- CdB₂CGe (Ima2, No. 46), at 9 GPa: PBE volume 12.9 Å³/atom
- SiGa (I-4m2): PET-OMAD-S (machine-learned potential) volume 16.6 Å³/atom
- Hf₂Zr₂S₃Se₅ (P3m1, No. 156), +3% biaxial strain in the (0001) plane: PBE+D3(BJ) volume 24.4 Å³/atom
- Ga3Al2As4Sb (R3m): GFN1-xTB (tight binding) volume 24.0 Å³/atom